First-principles data

DFT (LDA) predicts that rock salt AlN with compensating vacancies on 4.17% of the cation sites and compensating vacancies on 4.17% of the N sites (stress-free, Al46N46 cell) (remark: the same calculation in r2SCAN+rVV10 missed its lab check) has a ΔE vs. wurtzite (B4) of 142.5 meV per formula unit. r2SCAN+rVV10 gives the reaction HfCp(NMe2)3 → C11H22HfN3* + H* (by C-H scission; HfCp(NMe2)3 = (cyclopentadienyl)tris(dimethylamido)hafnium) at a full inhibitor layer of 1,2,4-triazole (bound by triazole → C2H3N3*; 2.7 per nm²) on bare W(110) surface (1.48 nm² supercell) an atoms-in-molecules (AIM) charge of the reacting W atom at the transition state of 0.47 e, an atoms-in-molecules (AIM) charge of the reacting C atom at the transition state of 0.55 e and an atoms-in-molecules (AIM) charge of the reacting H atom at the transition state of -0.36 e.